DFT results

According to r2SCAN, tetragonal chalcocite (Cu2S) (evaluated at temperature T = 300 K) has a frequency at 50% cumulative lattice thermal conductivity of 41 1/cm and a frequency at 90% cumulative lattice thermal conductivity of 101 1/cm.